Calculated properties

Formula, System, Theory, Remark, Projectile depth at 58.9 fs [angstrom]
bare W(100) slab, "one impact of a neutral 15 eV He atom, θ = 0° from the surface normal, impact parameters b_1 = 1.86 Å and b_2 = 1.99 Å (both top-layer W), T_slab = 0 K, depth = 0 at the topmost host atom, negative above", r²SCAN molecular dynamics, "one trajectory, not a mean", -3.54